{"formula": "monoclinic Hf₃Co₂Ge₄(010)", "sg": "C2/m", "case": "6.0 Å slab", "xc": "r2SCAN", "remark": "doubtful", "vacuum work function [eV]": 4.41}
{"formula": "tetragonal AlCuPt₂", "sg": "P4/mmm", "xc": "r2SCAN", "unit-cell parameter a [Å]": 3.970, "unit-cell parameter c [Å]": 3.494, "crystallographic density Dx [g cm⁻³]": 14.50, "mean nearest-neighbor separation [Å]": 2.644, "mean bond length at the Pt site for 12-fold coordination [Å]": 2.698}
{"formula": "tetragonal Sn₂Ni₄Sr(101)", "sg": "I4/mcm", "case": "8.2 Å slab", "xc": "PBEsol", "average DOS within approximately ±0.2 eV of the Fermi level [states/eV per atom]": 0.763}
{"formula": "monoclinic GaRu₂La₂", "sg": "C2/c", "xc": "HSE06", "theoretical band gap [eV]": 0.00}
{"formula": "tetragonal Ir₂LaGe₂", "sg": "P4/nmm", "xc": "r2SCAN", "average DOS within approximately ±0.4 eV of the Fermi level [states/eV per atom]": 0.501}
{"formula": "tetragonal Ni₄Pt₃Co", "sg": "P4/mmm", "case": "Fe_Pt (site 1 of 2), 16.7% Fe doping", "xc": "OFR2", "average DOS within approximately ±0.4 eV of the Fermi level [states/eV per atom]": 1.151, "degree of spin polarisation around EF [%]": -48.60, "total spin magnetic moment of the cell [μB]": 13.17, "largest local magnetic moment (spin contribution) [μB]": 3.061}
{"formula": "rhombohedral CrS₂", "sg": "R3m", "case": "2D sheet, 3L", "xc": "rVV10", "hole conductivity effective mass (directional harmonic mean) [mₑ]": 1.728}
{"formula": "tetragonal AlAgTe₂", "sg": "I4̄2d", "case": "Cr_Ag, substituted fraction x = 1/8", "xc": "MACE-MPA-0+D3(BJ) (machine-learned potential)", "energy of substitution [eV]": 1.11}